- HfMgN2 in R-3m, -1% uniaxial strain along [0001]: r2SCAN lattice constant a 3.177 Å, lattice constant c 15.15 Å, density 8.682 g/cm³, mean distance to the nearest neighbour 2.209 Å, shortest distance from Hf to its first shell of neighbours 2.191 Å, longest distance from Hf to its first shell of neighbours 2.191 Å
- Co2SbAsS2 in P21, +3% uniaxial strain along [001]: HSE06 lattice constant a 5.667 Å, lattice constant b 5.670 Å, lattice constant c 5.867 Å, density 6.671 g/cm³, mean distance to the nearest neighbour 2.320 Å, shortest distance from Sb to its first shell of neighbours 2.445 Å